According to rev-vdW-DF2//r2SCAN+rVV10, the reaction Zn* + 2 F* + 2 NMe3(g) → Zn vacancy + ZnF2(NMe3)2(g) at a top Zn atom (originally bonded to 4 F and 1 O) on fluorinated wurtzite ZnO (10-10) surface with an F coverage of 11.9 nm⁻² (lateral cell area of 1.34 nm²) (remark: not checked against measurements; the surface is metastable, as it has a lower form) has an overall reaction energy per atom removed of 0.37 eV.